Simulation summary

[GGA-PBEsol] Cs2YScS4 (P-3m1): arithmetic mean of the Voigt and Reuss shear moduli = 28.44 GPa, aggregate Young's modulus Y (VRH) = 71.25 GPa, elastic tensor component C11 = 82.90 GPa, elastic tensor component C12 = 29.20 GPa, elastic tensor component C13 = 27.34 GPa
[PET-MAD-S 1.6 (machine-learned potential)] K2Au2HfTe4 (C222): arithmetic mean of the Voigt and Reuss shear moduli = 8.44 GPa, aggregate Young's modulus Y (VRH) = 22.81 GPa, ν_H = 0.352, longitudinal wave velocity of the polycrystalline aggregate = 2.361 km s⁻¹, isotropic aggregate V_S = 1.129 km s⁻¹, Debye temperature from elastic constants = 118.6 K
[EAM (force field)] FePtCu2 (I-4m2): arithmetic mean of the Voigt and Reuss shear moduli = 43.14 GPa, aggregate Young's modulus Y (VRH) = 118.5 GPa, elastic tensor component C11 = 185.2 GPa, elastic tensor component C12 = 121.8 GPa, elastic tensor component C13 = 154.1 GPa, elastic tensor component C33 = 183.7 GPa
[PET-OMat-S (machine-learned potential)] Ag2Co2PtAl5 (C2/m): arithmetic mean of the Voigt and Reuss shear moduli = 39.29 GPa, aggregate Young's modulus Y (VRH) = 107.3 GPa, ν_H = 0.366, longitudinal wave velocity of the polycrystalline aggregate = 4.887 km s⁻¹, isotropic aggregate V_S = 2.248 km s⁻¹, Debye temperature from elastic constants = 311.6 K